According to r²SCAN+rVV10, C₁₄H₁₀O₆U [C2/m, No. 12] has an elastic modulus c44 of 12.1 GPa, an elastic modulus c55 of 4.9 GPa, an elastic modulus c66 of 5.4 GPa, an elastic modulus c15 of -1.5 GPa, an elastic modulus c25 of 0.8 GPa and an elastic modulus c35 of 1.9 GPa. At the r2SCAN level, Zn₂PdRh [P4/mmm, No. 123] shows a ħω_p of 5.70 eV, a root-mean-square Fermi velocity of 9.11 ×10⁵ m/s, a ρ_0λ product of 14.2 ×10⁻¹⁶ Ω m², a lowest plasma frequency ω_p of 5.55 eV, a highest plasma frequency ω_p in any direction of 5.77 eV and a ρ × λ (best axis) of 13.8 ×10⁻¹⁶ Ω m². At the r2SCAN level, Ra₂YbB₂O₆ [C2/m, No. 12] shows a ρλ along the worst axis of 597 ×10⁻¹⁶ Ω m². According to r²SCAN+rVV10, C₁₂H₁₂F₁₂ [P1̄, No. 2] has an elastic shear modulus of 5.9 GPa, a Young's modulus (Y) of 15.5 GPa, a Poisson coefficient of 0.30, a ρ of 1.96 g/cm3, a bulk modulus (K) of 12.8 GPa and an A^U of 2.2.